N_O + H near the a-Al2O3/bixbyite-In2O3(001) interface, depth into In2O3 (bixbyite) from interface 1: 2.5 Å by HSE06 (remark: one site in one model; includes a wider rearrangement of the stack; an unsure charge correction; the passivant doesn't stay bonded at the defect; its depth differs with its charge; not checked against measurements) → binding energy (positive if bound) relative to interstitial H 7.3 Å into the bixbyite In2O3 (Fermi level at the VBM of bixbyite In2O3) 0.57 eV, binding energy (positive if bound) relative to interstitial H 7.3 Å into the bixbyite In2O3 (Fermi level at mid-gap of bixbyite In2O3) 0.27 eV